Calculated properties

crystal & symmetry & case & method & remark & result \\
\hline
Hg5Se2Te3 & Imm2 & (100) surface, 9.2 Å film & revPBE+D3 & - & theoretical band gap 1.02 eV \\
Hf2CH & R-3m & F substituting for C, 1 in 7 & PBEsol & - & density of electronic states g(E) within roughly 0.4 eV on either side of the Fermi level 0.444 states/eV per atom \\
SnGe & P4/nmm & point defect B_Ge, 1 in 16 & PBE & doubtful & substitution energy E_sub 1.24 eV \\
BP & - & two-dimensional crystal & LDA & - & CBM depth below vacuum 4.60 eV \\
InAlAsSb & P3m1 & (11-20) face, 6.5 Å film & PBE & - & valence band maximum below the vacuum level 5.08 eV \\
ScInAl2O6 & R3 & neutral point defect V_Sc, 40-atom cell & HSE06 & - & theoretical maximum gap around the Fermi energy 3.200 eV; theoretical ε(lowest unoccupied) − ε(highest occupied) 0.702 eV; M_tot per cell 3 μB; maximum local spin moment 0.588 μB \\
MgTiAgTl & F-43m & (110) surface, 9.6 Å film & PBE & - & nearest-neighbor distance averaged over all atoms 2.848 Å; height difference between the highest and lowest nuclei in the film 8.220 Å; shortest interatomic distance d_min 2.788 Å \\
CoNiSi4 & R-3m & neutral point defect V_Co, 24-atom cell & PBE & - & density of electronic states g(E) within roughly 0.4 eV on either side of the Fermi level 0.249 states/eV per atom \\